AM05 run on AlGa3Ca2 (Cm, #8) (remark: doubtful: it includes the strain energy of another functional's geometry) finished: ΔHf = -0.46 eV/atom
LAK run on ullmannite-type BiIrTe finished: ΔHf = -0.22 eV/atom